1. α-cristobalite SiO2(101) with 4.9 OCH3 per nm², surface O atom (bonded to H and Si; donating an H bond to N; 0.8 Å below the adsorbate-free surface's top heavy atom) beside reacted aniline (split into C7H9N (with CH3 from the slab, with no bond to the surface) and H (on O)), coverage 0.61 per nm²: r2SCAN+rVV10 (remark: other products may be lower) O–H bond length 1.00 angstrom, O–Si bond length 1.60 angstrom, r(H···N) as hydrogen-bond donor 1.75 angstrom
2. hydroxylated hexagonal La2O3(0001), with 10.0 OH per nm², O atom (in C8H20N2OTa; bonded to H and Ta; accepting an H bond from O) of the adsorbed product of the step O-Ta(NtBu)(NEt2)2* + H2O → O-Ta(NtBu)(NEt2)(OH)* + HNEt2 (earlier: Ta(NtBu)(NEt2)3 binds at O-H and loses NEt2 as HNEt2), coverage 0.83 per nm²: r2SCAN+rVV10 (remark: one of several forms of this termination; the surface is metastable, as it has a lower form; the product may have lower forms) O–H bond length 0.96 angstrom, O–Ta bond length 2.02 angstrom, hydrogen-bond distance to the H of the donor O–H group 2.14 angstrom, height relative to the topmost heavy atom of the surface before adsorption 1.8 angstrom
3. hydroxylated β-Ga₂O₃(010) surface with 5.8 terminal and 5.8 bridging OH groups per nm², surface O atom (bonded to H and Ga, and to Ti of the adsorbate; 0.4 Å below the adsorbate-free surface's top heavy atom; one of 2 alike) beside the adsorbed product of the step O-H* + Ti(OiPr)4 → O-Ti(OiPr)3* + iPrOH, 0.73 nm⁻² coverage: r2SCAN+rVV10 (remark: the product may have lower forms) O–H bond length 0.96 angstrom, O–Ga bond length 1.92 angstrom, substrate–adsorbate bond distance d(O–Ti) 2.18 angstrom
4. bare Ti(0001), O atom (in OH; bonded to H, and to 3 Ti of the surface) of the adsorbed product of the step H2O → OH* + H* (H2O dissociates at a bond to H), coverage 0.84 per nm²: r2SCAN+rVV10 (remark: the product may have lower forms) O–H bond length 0.96 angstrom, shortest O(adsorbate)–Ti(surface) bond length 2.09 angstrom, longest adsorbate–surface O–Ti bond 2.10 angstrom, height relative to the topmost heavy atom of the surface before adsorption 1.3 angstrom
5. MgO(111) (hydroxylated, bridging OH: 13.1 nm⁻²), surface O atom (bonded to H and 3 Mg, and to Zr of the adsorbate; donating an H bond to Cl; 0.2 Å above the adsorbate-free surface's top heavy atom; one of 3 alike) beside intact adsorbed ZrCl4, 1.09 nm⁻² coverage: r2SCAN+rVV10 O–H bond length 0.97 angstrom, O-Mg bond length (min) 2.07 angstrom, largest bond length d(O–Mg) 2.29 angstrom, substrate–adsorbate bond distance d(O–Zr) 2.30 angstrom, r(H···Cl) as hydrogen-bond donor 2.21 angstrom
6. hydroxylated rutile SnO2(110), with 4.7 terminal OH and 4.7 bridging OH per nm², O atom (in C2H8NOSn; bonded to H and Sn) of the adsorbed product of the step (O)2Sn(NMe2)2* + H2O → (O)2Sn(NMe2)(OH)* + HNMe2 (earlier: Sn(NMe2)4 binds at O-H and loses NMe2 as HNMe2, then the grafted group loses NMe2 as HNMe2 to another O-H), coverage 0.78 per nm²: r2SCAN+rVV10 (remark: one NMe2 had taken a further hydrogen beforehand, which the equation doesn't show; the product may have lower forms) O–H bond length 0.96 angstrom, O–Sn bond length 1.97 angstrom, height relative to the topmost heavy atom of the surface before adsorption 2.5 angstrom
7. OH-terminated amorphous Ta₂O₅ (4.7 OH nm⁻²), surface O atom (bonded to H and Ta, and to Al of the adsorbate; 1.0 Å below the adsorbate-free surface's top heavy atom) beside the adsorbed product of the step O-AlMe(OiPr)* + H2O → O-Al(OH)(OiPr)* + CH4 (earlier: AlMe2(OiPr) monomer binds at O-H and loses Me as CH4), 0.79 nm⁻² coverage: r2SCAN+rVV10 (remark: one small patch, and a learned potential made the glass; the surface is metastable, as it has a lower form; the product may have lower forms) O–H bond length 0.97 angstrom, O–Ta bond length 2.15 angstrom, substrate–adsorbate bond distance d(O–Al) 1.82 angstrom
8. hydroxylated wurtzite ZnO(10-10), with 3.0 terminal OH, 3.0 bridging OH and 3.0 H2O per nm², surface O atom (bonded to H and Zn, and to Al of the adsorbate; donating an H bond to O; level with the adsorbate-free surface's top heavy atom) beside the adsorbed product of the step O-H* + AlMe2(OiPr) → O-AlMe(OiPr)* + CH4, coverage 0.75 per nm²: r2SCAN+rVV10 (remark: the product may have lower forms) O–H bond length 1.00 angstrom, O–Zn bond length 1.97 angstrom, substrate–adsorbate bond distance d(O–Al) 1.79 angstrom, r(H···O) as hydrogen-bond donor 1.73 angstrom
9. (0001)-oriented α-Al₂O₃ with its surface hydroxylated to 15.3 bridging OH per nm², surface O atom (bonded to H and 2 Al, and to Co of the adsorbate; donating an H bond to O; 0.1 Å above the adsorbate-free surface's top heavy atom; one of 2 alike) beside the adsorbed product of the step O-H* + CoCp2 → O-Co(C5H5)* + CpH, 0.73 nm⁻² coverage: r2SCAN+rVV10 (remark: the program warned about the relaxation's electronic state; the product may have lower forms) O–H bond length 0.97 angstrom, O-Al bond length (min) 1.83 angstrom, largest bond length d(O–Al) 2.02 angstrom, substrate–adsorbate bond distance d(O–Co) 2.22 angstrom, r(H···O) as hydrogen-bond donor 1.97 angstrom
10. (001)-oriented anatase TiO₂ after surface hydroxylation (4.7 × 10¹⁴ terminal OH groups/cm²), surface O atom (bonded to H and 2 Ti; 1.1 Å below the adsorbate-free surface's top heavy atom) beside intact adsorbed ClF3, 0.78 nm⁻² coverage: r2SCAN+rVV10 (remark: the real surface's full reconstruction is left out; partly dissociated, with a bond stretched by over 18%) O–H bond length 0.97 angstrom, O-Ti bond length (min) 1.89 angstrom, largest bond length d(O–Ti) 2.17 angstrom